TcVSe4 (space group Cm) by r2SCAN+rVV10 => ωp 1.15 eV, root-mean-square Fermi velocity 1.70 ×10⁵ m/s, ρλ 68.7 ×10⁻¹⁶ Ω m², minimum plasma frequency 0.56 eV, Drude plasma energy (maximum over directions) 1.41 eV, resistivity scaling figure of merit ρλ for the best axis 49.4 ×10⁻¹⁶ Ω m²
Mo3NiB3 (space group Cmcm) by r2SCAN => ωp 3.83 eV, root-mean-square Fermi velocity 4.03 ×10⁵ m/s, ρλ 14.7 ×10⁻¹⁶ Ω m², minimum plasma frequency 3.52 eV, Drude plasma energy (maximum over directions) 3.99 eV, resistivity scaling figure of merit ρλ for the best axis 13.7 ×10⁻¹⁶ Ω m²
Sn6PdBa2 (space group P-3m1) by r2SCAN => ωp 3.78 eV, root-mean-square Fermi velocity 6.73 ×10⁵ m/s, ρλ 24.8 ×10⁻¹⁶ Ω m², minimum plasma frequency 3.22 eV, Drude plasma energy (maximum over directions) 4.03 eV, resistivity scaling figure of merit ρλ for the best axis 21.8 ×10⁻¹⁶ Ω m²
WRu3 (space group Imm2) by r2SCAN => ωp 6.40 eV, root-mean-square Fermi velocity 5.37 ×10⁵ m/s, ρλ 6.77 ×10⁻¹⁶ Ω m², minimum plasma frequency 5.99 eV, Drude plasma energy (maximum over directions) 6.77 eV, resistivity scaling figure of merit ρλ for the best axis 6.24 ×10⁻¹⁶ Ω m²